Calculated properties

Task: estimate the MACE-MPA-0 (machine-learned potential) result for a neutral Lu vacancy in LuBiO4 in C2/c (24-atom cell, from the pure elements).
Answer: formation enthalpy 13.8 eV

Q: What does r²SCAN give for the neutral V_N defect (4-fold site) in Li₄Ca₃Si₂N₆ in C2/m, No. 12 (relative to the pure elements, supercell of 30 atoms)?
A: The formation enthalpy is 4.7 eV.

Task: estimate the r²SCAN result for the neutral V_Si defect (site 4 of 7) in Ge₃Si₇C₂ in Cm, No. 8 (relative to the pure elements, supercell of 36 atoms).
Answer: formation enthalpy 3.0 eV

Q: What does PBEsol give for the neutral V_Au defect in MgAuCu₂ in P4/mmm, No. 123 (relative to the pure elements, supercell of 32 atoms)?
A: The formation enthalpy is 1.6 eV.

Task: estimate the MS-B86bl result for the neutral V_Fe defect in Ba₃SrFe₂O₉ in P3̄m1, No. 164 (relative to the pure elements, supercell of 45 atoms) (remark: not the ground state; doubtful: it includes the strain energy of another functional's geometry).
Answer: formation enthalpy 8.2 eV

Q: What does OFR2 give for the neutral Zn_Y defect in YPt₂Zn in P4/mmm, No. 123 (relative to the pure elements, supercell of 32 atoms) (remark: doubtful: it includes the strain energy of another functional's geometry)?
A: The formation enthalpy is 2.3 eV.

Q: What does r²SCAN give for the neutral V_Ni defect in MgRuNiGa in F4̄3m, No. 216 (relative to the pure elements, supercell of 32 atoms) (remark: doubtful)?
A: The formation enthalpy is 1.2 eV.

Q: What does r²SCAN give for the neutral V_As defect in HfRhAs in Pnma, No. 62 (relative to the pure elements, supercell of 24 atoms)?
A: The formation enthalpy is 3.2 eV.